First-principles data

Within PET-OMat-S (machine-learned potential), tetragonal Zn$_2$AuNi$_3$ (space group #123) is found to have a frequency of the lowest Γ-point optical mode (negative values denote imaginary frequencies) of 93.77 cm-1.
Y3Ru2Ge4 (space group C2/m) was studied in PET-MAD-S 1.6 (machine-learned potential), where its frequency of the lowest Γ-point optical mode (negative values denote imaginary frequencies) equals 86.02 cm-1.
Within DFT-PBEsol, Ta4W3Mo4 (space group C2/m) is found to have a frequency of the lowest Γ-point optical mode (negative values denote imaginary frequencies) of 62.51 cm-1.
Within SevenNet-l3i5 (machine-learned potential), tetragonal Mo$_5$Nb$_4$Ta (space group #123) is found to have a frequency of the lowest Γ-point optical mode (negative values denote imaginary frequencies) of 44.43 cm-1.
Within DFT-PBEsol, orthorhombic ZnCd$_2$S$_2$Te (space group #44) is found to have a frequency of the lowest Γ-point optical mode (negative values denote imaginary frequencies) of 43.14 cm-1.
Within PET-OMAD-S (machine-learned potential), trigonal GaYN$_2$ (space group #156) is found to have a frequency of the lowest Γ-point optical mode (negative values denote imaginary frequencies) of 118.5 cm-1.
Within DFT-PBEsol, monoclinic Au$_4$PdSc (space group #12) is found to have a frequency of the lowest Γ-point optical mode (negative values denote imaginary frequencies) of 69.50 cm-1.
Within MACE-MPA-0 (machine-learned potential), orthorhombic PdScP (space group #62) is found to have a frequency of the lowest Γ-point optical mode (negative values denote imaginary frequencies) of 80.54 cm-1.